1. orthorhombic ordered In0.5Sc0.5N (Pna2_1, #33): vdW-DF calculated energy band gap 2.28 eV
2. monoclinic Ta3VO10 (Pm, #6): GGA-PBEsol (remark: doubtful) directionally averaged hole effective mass (harmonic mean) 2.948 m_e